* Sn2As2Se5 in P-3m1, P-3m1 order with 14% unlike pairs: DFT (LDA) calculated Eg 0.0 eV
* C6H2B2Cl2Se4 in #2: r2SCAN+D4 calculated Eg 3.2 eV
* Cd3SbBr3 in #6: BLYP (remark: without LO-TO splitting) highest phonon wavenumber at q = 0 (without LO–TO splitting) 180 1/cm
* TaV5Nb in P-1: DFT-r2SCAN length of lattice vector a 5.364 angstrom, lattice parameter b 6.855 angstrom, lattice constant c 6.913 angstrom, crystallographic density Dx 8.525 g cm⁻³, average nearest-neighbor distance 2.554 angstrom, smallest first-neighbour distance of vanadium 2.503 angstrom
* BiTe in P63/mmc: DFT-r2SCAN mean density of states in a window of roughly ±0.4 eV centred on EF 0.611 states/eV per atom, total energy with respect to the NaCl-type structure 59.52 meV atom⁻¹
* iron disilicide in #139: TM calculated Eg 0.0 eV; vs lab value: FeSi2 (β, Cmce): band gap = 0.86 eV (77 K, indirect, optical measurements)
* uranium diantimonide in #129, +1.5% uniaxial strain parallel to [100]: DFT-PBEsol R(589 nm) 54.27 %, n at 589 nm 3.509, extinction coefficient at 589 nm 3.219, n at 193 nm 1.298, extinction coefficient at 193 nm 2.754
* Cr2W5 in #12: SevenNet-l3i5 (machine-learned potential) V/N 15 A^3/atom